Calculated properties

wurtzite GaN (P63mc, hexagonal), B–vacancy defect pair (B_{Ga}–V_{Ga}), ground-state structure at each charge state q by HSE06 hybrid DFT (remark: the spin is unsure; not checked against measurements) → lowest principal value of the elastic dipole (positive if it expands the crystal) (charge 0) -14.5 eV, middle principal value of the elastic dipole (positive if it expands the crystal) (charge 0) -14.1 eV, highest principal value of the elastic dipole (positive if it expands the crystal) (charge 0) -7.8 eV
ordered Hf0.5Zr0.5O2 (Pc, monoclinic), Ta atom occupying a Hf lattice site (Ta_{Hf}), net spin moment: 2 μB for charge -1, 1 μB for charge -2 by DD-r²SCAN + one-dimensional multiphonon theory with HSE06 coupling (remark: one charge is never the lowest (negative U); from an extrapolated curve; such values missed their lab check badly, and real capture can be far faster) → direct multiphonon capture cross-section at 300 K (electron capture at charge -1) 1.2e-20 cm²
amorphous Al2O3/amorphous In3GaZn2O8 heterostructure, In atom (bonded to 5 O at 2.06 to 2.34 Å; 5.3 Å from the defect's centre; 7.0 Å into the amorphous In3GaZn2O8 from the other interface) at an O vacancy with added N (charge +4; spin moment 1 μB; 6.9 Å into the amorphous In3GaZn2O8 from the interface) in a stack by r²SCAN ΔSCF on HSE06 geometries (remark: atoms' shifts narrowly missed their lab check; one small model of the interface; the mean of any spin-split line; includes a wider rearrangement of the stack; an unsure alignment; atoms move off their sites) → core-level In 3d binding-energy shift (relative to the same atom without the defect) 0.91 eV
(-111) facet of monoclinic HfO2 hydroxylated to 2.3 terminal and 2.3 bridging OH sites per nm², band of the Hf-O stretch of OH bonded to two Hf (mixed with the antisymmetric Hf-O stretch of O bonded to four Hf; antisymmetric Hf-O stretch of O bonded to C and two Hf; one mode per cell) at the reacting site after the step O-H* + Hf(OMe)4 → O-Hf(OMe)3* + MeOH, 1.3 nm² surface cell by r²SCAN+rVV10 (remark: not checked against measurements; the product may have lower forms; less sure, as it couples to atoms that were held) → infrared intensity (per cell, field normal to the surface) 12 km/mol
PdSi (Pnma, orthorhombic), rearranged defect that replaces one Si with C by r2SCAN meta-GGA (remark: not checked against measurements) → formation energy relative to that of interstitial C next to a vacancy of Si -0.97 eV
Ti at the Σ9 (221)[1-10] symmetric tilt grain boundary in fcc Ir, replacing Ir, 1.13 solute atoms per nm² by r2SCAN meta-GGA → shortest Ti-Ir distance 2.62 Å, Bader charge of the Ti solute 1.63 e, expansion normal to the boundary, relative to the clean one 0.00 Å
h-BN (P63/mmc), C on N's site next to Si on B's site, at the measured lattice, charge +1, spin 1/2, about Cs symmetry, nucleus: N with 3 B at 1.43 to 1.46 Å, 2.47 Å from the atom with the most spin, mean of 2 alike by PBEsol on HSE06 geometries → isotropic ¹⁴N hyperfine coupling a 2.11 MHz, axial ¹⁴N hyperfine coupling b (A∥ = a + 2b) 2.08 MHz, quadrupole coupling eQVzz/h of ¹⁴N -0.63 MHz, net spin on the atom (in its Voronoi cell) 0.039 electrons
amorphous Al2O3/amorphous InGaZnO4 heterostructure, O atom (bonded to 1 H at 0.96 Å, 1 Ga at 2.17 Å, 1 Zn at 2.19 Å and 1 In at 2.28 Å; bonded to the added H; 1.0 Å into the amorphous InGaZnO4 from the interface) at an O vacancy with added H and F (charge +2; 0.1 Å into the amorphous Al2O3 from the interface) in a stack by HSE06 ΔSCF (remark: atoms' shifts narrowly missed their lab check; one small model of the interface; includes a wider rearrangement of the stack) → core-level O 1s binding-energy shift (relative to the mean line inside the amorphous InGaZnO4 without the defect) 2.05 eV
Pca2_1 Hf0.5Zr0.5O2:(Gd,Ge) with 6.25% Gd and 3.12% Ge on the cation sublattice and 1.56% charge-compensating V_O on the O sublattice, 0 GPa, Zr15Hf14Gd2GeO63 quasirandom supercell, single configuration, single domain, 1-axis on the long axis, 3-axis on the polarization vector as defined from cubic fluorite by HSE06 hybrid DFT (remark: not checked against measurements) → piezoelectric constant e31 -1.37 C/m², piezoelectric constant e32 -1.23 C/m², piezoelectric constant e15 -0.09 C/m², piezoelectric constant e24 0.63 C/m²
BCl3 adsorbed on an α-cristobalite SiO2(101) slab carrying 4.9 OCH3 per nm², adsorbed as the whole molecule, 0.61 per square nanometre by r²SCAN+rVV10 (remark: distant slab atoms move, so it may depend on the cell's size; at best metastable, as a reacted form is lower in r2SCAN+rVV10) → deformation energy of the surface 0.54 eV, deformation energy of the adsorbate 1.17 eV, interaction energy of the deformed adsorbate and surface -2.33 eV, nonlocal dispersion term of the adsorption energy -0.37 eV, zero-point energy change on adsorption 0.03 eV, highest harmonic wavenumber of the adsorbate 865 cm-1
tetragonal SrTiO3 (I4/mcm), Ni on Ti's site, charge -1, spin 1/2, about C1 symmetry, nucleus: Ni with 6 O at 1.90 to 2.06 Å, part of the defect and with the most spin by r²SCAN on HSE06 geometries (remark: transition-metal guests' couplings missed their lab check; some of the distortion may be the host's own; the orbital term is left out, and may be large) → axial ⁶¹Ni hyperfine coupling b (A∥ = a + 2b) -65.3 MHz
amorphous In-Ga-Zn oxide (In:Ga:Zn = 2:1:1), O atom (neighbours Ga at 1.82 Å (which has 4 O), In at 2.13 Å (6 O), In at 2.31 Å (5 O); 2.36 Å from the defect) at an O vacancy (charge 0; the missing O was bonded to 2 Ga and 1 Zn; nearest metals Ga at 1.4 Å, Ga at 1.5 Å, Zn at 2.1 Å, Ga at 2.8 Å and Ga at 3.7 Å), 1 eV broadening, energy scale calibrated to ZnO's measured peak by LAK with a full core hole on r²SCAN geometries (remark: not checked against measurements; a learned potential made the glass) → peak cross-section of the O K-edge absorption (the only peak) 1.12 Mb
zircon-type HfSiO4, diffusion of interstitial As, path: the lowest for long-range travel, charge +3 by HSE06 hybrid DFT (remark: a rival form or path lies close; not checked against measurements) → lowest principal value of the saddle's elastic dipole less the ground state's orientation average (positive if it expands the crystal) -9.1 eV, middle principal value of the saddle's elastic dipole less the ground state's orientation average (positive if it expands the crystal) -0.2 eV, highest principal value of the saddle's elastic dipole less the ground state's orientation average (positive if it expands the crystal) 7.4 eV
an O vacancy with 2 La in place of 2 Hf beside it near the interface of amorphous HfO2 on amorphous InGaZnO4, 5.7 Å into the amorphous HfO2 from interface 1 by HSE06 hybrid DFT (remark: one site in one model) → net spin moment (charge state +2) 0.00 μB
the reaction SiCl2N(CH3)2* → N(CH3)2* + SiCl2* on Co/Si-terminated CoSi2(110) by RPBE//rev-vdW-DF2 → activation barrier from the adsorbed reactant 0.71 eV
substitutional Zn on the Ru site in amorphous Ru70Ta30, site-averaged by PBEsol on r²SCAN geometries (remark: not checked against measurements; a learned potential made the glass) → substitution energy (against bulk Zn and bulk Ru) 0.09 eV